Calculations on Al on Si's site near the interface of nitrided SiO2 on the polar faces of 4H-SiC (3.1 Å into the 4H-SiC from interface 1, the Si face, (0001), of 4H-SiC against nitrided SiO2) with HSE (remark: one site in one model; this method missed its lab check) yield an E(0/-1) − EV in terms of the 4H-SiC valence band edge of 0.20 eV.